DFT results

## LuTc2AlC [Cmcm]
r2SCAN results
formation energy: -0.37 eV/atom

## orthorhombic ErRuIr intermetallic [Imma]
r2SCAN results
formation energy: -0.66 eV/atom

## trigonal manganese iron nitride MnFeN2 [P-3m1]
r2SCAN results
formation energy: -0.27 eV/atom

## tetragonal tantalum manganese nitride Ta3Mn3N [I4_1md]
r2SCAN results
formation energy: -0.51 eV/atom

## cubic ScZrCo2 intermetallic [Fm-3m]
r2SCAN results
formation energy: -0.35 eV/atom

## olivine-type Ca2SnS4
r2SCAN results
formation energy: -1.62 eV/atom

## ScZrOs2 [P4/mmm]
r2SCAN results
formation energy: -0.55 eV/atom

## monoclinic yttrium scandium oxide YSc3O [P2_1/c]
r2SCAN results
formation energy: -1.21 eV/atom

## tetragonal beryllium zinc phosphide BeZn2P2 [P4_2/nmc]
r2SCAN results
formation energy: -0.21 eV/atom

## Mo2Be3B2 [C2/m]
r2SCAN results
formation energy: -0.35 eV/atom

## Al2WO6 [P42/mnm]
r2SCAN results
formation energy: -2.85 eV/atom

## T2-Ta5SiB2
r2SCAN results
formation energy: -0.74 eV/atom